First-principles data

When a (11$\bar{2}$0)-oriented surface of hexagonal elemental thallium (Tl) [P6$_{3}$/mmc] (10.3 Å thick layer) is calculated with PET-MAD-S 1.6 (machine-learned potential), the surface energy is 0.37 J/m2. In the lab, Tl (phase not stated) shows a mean surface energy of 0.56 J/m² (553 K).
When a (110)-oriented surface of rock salt magnesium monosulfide [Fm$\bar{3}$m] (3.7 Å thick layer) is calculated with PBEsol+D3(BJ) (remark: doubtful: it includes the strain energy of another functional's geometry), the surface energy is 1.15 J/m2.